* ordered Ge0.5Si0.5O2 (Pmn21, #31), +1.6% (001) biaxial strain: PBEsol atomic volume 8.8 Å3/atom
* In2CuSn (C2/m), at 1 GPa: PBEsol atomic volume 21.4 Å3/atom